DFT results

a-In-Ga-O (cation ratio In:Ga = 3:1), In atom (bonded to 6 O at 2.10 to 2.27 Å), no defects, quench #6 by HSE06 on r2SCAN geometries (remark: such values missed their lab check, which had only other elements; a learned potential made the glass) => ¹¹⁵In nuclear quadrupole coupling constant (C_Q) 200 MHz
niobium nitride [No. 187], Gaᵢ center by optB86b-vdW on r2SCAN geometries (remark: not checked against measurements) => dissolution energy of Ga, referenced to bulk Ga 9.54 eV
an In dangling bond (backed by two P and one O) near the interface of HfO2 on In-terminated InP(001), 1.0 Å into the InP from interface 2, the lower cation-terminated (001) face of InP against HfO2 by TASK (remark: one site in one model; one charge is only metastable; the carrier is trapped on other atoms nearby; the same calculation in HSE06 failed its lab check on Si and SiC) => trap energy E_T − E_V for the +1/0 transition, with respect to the InP valence band 1.95 eV, trap energy E_T − E_V for the +1/-1 transition, with respect to the InP valence band 1.79 eV
bare tetragonal SrTiO3(001), SrO-ended, ordered monolayer of the alcohol C18H38O (R-OH → RO* + H*, R = octadecyl, H* on a surface anion), grafting density 3.3 molecules/nm², 1 per simulation cell by rev-vdW-DF2 (remark: this kind of calculation missed its lab check; such tilts were far too large) => tilt angle of the tails relative to the surface normal 55 °